DFT results

Compound  Space group  System  Method  Result
elemental sulfur (S)  P3221, no. 154  Bi_S center, 1 in 27  DFT-PBE  mean dopant–neighbour distance over the 2 closest atoms 2.565 Å; relative variation of the volume per atom 1.940 %
AlPS4  I222  I substituting for S, 25% I  rev-vdW-DF2  mean dopant–neighbour distance over the 2 closest atoms 2.859 Å; relative variation of the volume per atom 14.34 %
cubic barium zirconium oxide  Pm-3m, no. 221  As_O center, 8.33% As  DFT-PBE  mean dopant–neighbour distance over the 2 closest atoms 2.627 Å; relative variation of the volume per atom 10.64 %
trigonal elemental selenium  -  Sb_Se center, 1 in 27  DFT-PBE  mean dopant–neighbour distance over the 2 closest atoms 2.673 Å